Simulation summary

According to r2SCAN+rVV10, monoclinic BaSrCa2Te4 [P2/m] (at T = 300 K) has a median free path of the heat carriers of 34 nm, a median group speed of heat-conducting phonon modes of 1.8 km/s and a median heat-carrier lifetime of 17 ps.
At the r2SCAN level, Cu2B2Se3S [C2] (at 300 K) shows a median free path of the heat carriers of 130 nm, a median group speed of heat-conducting phonon modes of 3.0 km/s and a median heat-carrier lifetime of 37 ps.